[SevenNet-l3i5 (machine-learned potential)] SrNi2As2 (I4/mmm, No. 139), neutral As interstitial, 25-atom supercell, +1.2% in-plane biaxial strain, (001)-oriented in the ordered crystal's frame, pure-element reservoirs: formation energy = 2.0 eV
[SevenNet-l3i5 (machine-learned potential)] B2SbAs (R3m), neutral B vacancy (next to 1 As and 3 Sb), 32-atom cell, from the pure elements: formation energy = 0.4 eV
[rev-vdW-DF2] Pt3TeSe5 (P3m1, No. 156), neutral missing Se atom (site 1 of 5), 36-site supercell, all Δμ = 0 relative to the elemental phases (remark: doubtful: it includes the strain energy of another functional's geometry): formation energy = 1.7 eV
[DFT-LDA] cubic Laves phase SrPd2, neutral missing Sr atom, 24-atom supercell, Pd-rich conditions (remark: doubtful: it includes the strain energy of another functional's geometry): formation energy = 0.7 eV
[rev-vdW-DF2] MoSSe (P-6m2, No. 187), neutral antisite Mo on the S sublattice, (0001) biaxial strain ε = +2%, 24-atom cell, relative to the pure elements: formation energy = 5.3 eV
[DFT (PBE)] monoclinic indium tantalate, neutral antisite Ta on the In sublattice, 24-site supercell, all Δμ = 0 relative to the elemental phases (remark: doubtful: it includes the strain energy of another functional's geometry): formation energy = -1.0 eV
[DFT (PBE)] Pt5Au3 (I4/mmm, No. 139), neutral antisite Pt on the Au sublattice (next to 4 Au and 8 Pt), 32-atom supercell, Au-rich conditions: formation energy = -0.1 eV
[DFT (PBE)] Hf2ZrCN2 (P-3m1, No. 164), neutral missing Zr atom, 24-site supercell, all Δμ = 0 relative to the elemental phases: formation energy = 2.9 eV
[DFT (PBE)] vanadium pentoxide (Pnma, No. 62), neutral missing O atom (site 1 of 4), 28-atom supercell, O-rich conditions: formation energy = 2.1 eV
[PBE+D3(BJ)] magnesium metagermanate (C2/m, No. 12), neutral missing O atom (site 3 of 3), 30-site supercell, all Δμ = 0 relative to the elemental phases (remark: doubtful: it includes the strain energy of another functional's geometry): formation energy = 3.4 eV
[DFT-LDA] CaZnPI (R3m, No. 160), neutral antisite Ca on the Zn sublattice, 28-site supercell, all Δμ = 0 relative to the elemental phases (remark: doubtful: it includes the strain energy of another functional's geometry): formation energy = -2.6 eV
[optB86b-vdW] HfZrC2 (R-3m), neutral Zr-on-Hf antisite, 28-atom cell, from the pure elements (remark: doubtful: it includes the strain energy of another functional's geometry): formation energy = 0.2 eV
[PET-MAD-S 1.6 (machine-learned potential)] Ge2SeTe (P3m1), neutral Ge vacancy (site 6 of 6), 36-atom cell, from the pure elements: formation energy = 0.1 eV
[revPBE] GeSi5 (P3m1), neutral Si vacancy (site 3 of 10), 48-atom cell, Si-rich (remark: doubtful: it includes the strain energy of another functional's geometry): formation energy = 2.8 eV
[DFT (PBEsol)] MgZnO2 (P3m1), neutral Zn vacancy, under +1.5% of biaxial strain in the (0001) plane, 36-atom cell, from the pure elements (remark: doubtful: it includes the strain energy of another functional's geometry): formation energy = 6.2 eV
[DFT (PBE)] Ba2SnTiO6 (Amm2), neutral Ba vacancy, 30-atom cell, from the pure elements (remark: doubtful): formation energy = 8.7 eV
[DFT (PBEsol)] HfSi3O8 (C2), neutral Si vacancy (site 2 of 2), 24-atom cell, from the pure elements (remark: doubtful): formation energy = 13.2 eV
[SevenNet-l3i5 (machine-learned potential)] ordered Ga0.5Al0.5N (Cm, No. 8), neutral missing Ga atom (site 1 of 3), 24-site supercell, all Δμ = 0 relative to the elemental phases: formation energy = 7.2 eV
[PET-OMAD-S (machine-learned potential)] Ga3PAsSb (Imm2, No. 44), neutral antisite P on the Sb sublattice, 30-site supercell, all Δμ = 0 relative to the elemental phases: formation energy = -0.6 eV
[DFT-LDA] Ga2AlP2As (P3m1, No. 156), neutral missing Ga atom (next to 4 P), 24-site supercell, all Δμ = 0 relative to the elemental phases (remark: doubtful): formation energy = 4.1 eV
[SevenNet-0 (machine-learned potential)] Al5PAs3Sb (R3m, No. 160), neutral antisite Sb on the Al sublattice (site 5 of 5), 70-site supercell, all Δμ = 0 relative to the elemental phases: formation energy = 1.7 eV
[DFT (PBE)] CSi2 (P3m1, No. 156), neutral missing C atom (site 2 of 2), 24-atom supercell, Si-rich conditions: formation energy = 3.3 eV
[PET-MAD-S 1.6 (machine-learned potential)] copper(I) phosphide (P-3c1, No. 165), neutral antisite Cu on the P sublattice, 24-atom supercell, P-rich conditions: formation energy = 0.8 eV
[PET-OMat-S (machine-learned potential)] C15 Au2Bi, neutral missing Au atom, 24-atom supercell, Bi-rich conditions: formation energy = 0.6 eV
[r2SCAN meta-GGA] NbWS3Se, neutral missing Nb atom in a sheet, 36-site supercell, all Δμ = 0 relative to the elemental phases (remark: doubtful: it includes the strain energy of another functional's geometry): formation energy = 7.0 eV
[r2SCAN meta-GGA] NaCdSb (Pnma, No. 62), neutral missing Na atom, 24-site supercell, all Δμ = 0 relative to the elemental phases: formation energy = 1.6 eV
[PW91] TaWAl10 (P312, No. 149), neutral missing Al atom (site 1 of 5), 36-site supercell, all Δμ = 0 relative to the elemental phases (remark: doubtful: it includes the strain energy of another functional's geometry): formation energy = 1.9 eV
[DFT-LDA] zinc metasilicate (Cm, No. 8), neutral missing Zn atom (4-fold site), 40-site supercell, all Δμ = 0 relative to the elemental phases (remark: doubtful: it includes the strain energy of another functional's geometry): formation energy = 3.5 eV
[SCAN] TiNiSi4 (R-3m, No. 166), neutral missing Ni atom, 24-site supercell, all Δμ = 0 relative to the elemental phases (remark: doubtful: it includes the strain energy of another functional's geometry): formation energy = 2.2 eV
[MACE-MPA-0 (machine-learned potential)] Co3Ni3P4 (Pmm2, No. 25), neutral missing Ni atom (11-fold site), 30-site supercell, all Δμ = 0 relative to the elemental phases: formation energy = 0.8 eV
[r2SCAN meta-GGA] CoNi2Si6 (Immm, No. 71), neutral missing Si atom (next to 2 Co and 2 Ni), 36-site supercell, all Δμ = 0 relative to the elemental phases (remark: doubtful: it includes the strain energy of another functional's geometry): formation energy = 1.9 eV
[SevenNet-0 (machine-learned potential)] ferroelectric lithium niobate, neutral antisite Li on the Nb sublattice, 40-site supercell, all Δμ = 0 relative to the elemental phases: formation energy = 10.9 eV